DFT results

## Mg<sub>8</sub>B<sub>31</sub>Ge (space group P1)
r2SCAN results
lattice constant a: 7.106 angstrom
cell parameter along the b axis: 7.116 angstrom
lattice parameter c: 8.672 angstrom

## CrPt2Ni (space group P4/mmm), W substituting for Cr, 12.5% W
PBEsol+DMFT results
largest persistent d-electron local moment in the paramagnet: 3.656 μ_B
highest instantaneous on-site magnetic moment of the d electrons: 3.869 μ_B

## GaAl<sub>3</sub>PSb<sub>3</sub>(11-20) surface (space group R3m), 4.2 Å film
PET-OMat-S (machine-learned potential) results
γ<sub>surf</sub>: 0.41 J/m²

## Sr<sub>2</sub>ZnHg<sub>2</sub>Al (space group P-6m2)
SG4 results
E<sub>f</sub>: -0.37 eV atom⁻¹

## KGaH<sub>2</sub> (space group Cmcm)
r2SCAN results
lattice constant a: 5.386 angstrom
cell parameter along the b axis: 11.81 angstrom
lattice parameter c: 4.522 angstrom
crystal density: 2.559 g/cm^3
mean nearest-neighbour (NN) spacing: 1.902 angstrom
minimum nearest-neighbour distance: 1.639 angstrom

## Ag4Zn5Al (space group P4/mmm)
r2SCAN+SOC results
computed bandgap energy: 0.00 eV

## GaSi3C3N (space group Pm), Ge substituting for C (site 2 of 3), 1 in 12
r2SCAN results
computed largest energy gap near the Fermi level: 2.468 eV
computed electronic gap between occupied and empty levels: 2.468 eV

## Pb5S3SeTe (space group Imm2), (100) surface, 8.5 Å film
GAM results
E<sub>vac</sub> − E<sub>VBM</sub>: 4.09 eV

## Zn2ZrF8 (space group C2/m), (110) surface, 11.2 Å film
HSE06 results
computed smallest direct gap: 6.837 eV

## Ta<sub>2</sub>NbAl<sub>2</sub> (space group P4/mbm)
PET-MAD-S 1.6 (machine-learned potential) results
bulk modulus B: 164 GPa

## SrAu4Sn (space group F-43m)
LDA results
computed electronic gap between occupied and empty levels: 0.000 eV

## Rh₂UGe₂ (100) (space group P4/nmm), 8.3 Å thick film
PBEsol results
remark: not the ground state
WF: 4.32 eV

## Cs<sub>2</sub>AuH<sub>5</sub>(100) surface (space group I4mm), 6.2 Å film
PBEsol results
computed smallest direct gap: 1.840 eV

## Be2Zn3SSe4 (space group I-4m2), (100) surface, 3.8 Å film
HSE06 results
mean nearest-neighbour (NN) spacing: 2.225 angstrom
slab thickness d between the centres of the outermost atoms: 5.439 angstrom
minimum nearest-neighbour distance: 1.982 angstrom

## Rh4NiZn, (100) film, about 13 Å thick (on the ordered crystal's own axes)
PBEsol results
WF: 5.15 eV

## ScPt<sub>2</sub>Zn<sub>2</sub>Ga<sub>2</sub>(0001) surface (space group R-3m), 13.8 Å film
LDA results
electronic density of states near the Fermi level (within about 0.2 eV): 0.484 states/eV per atom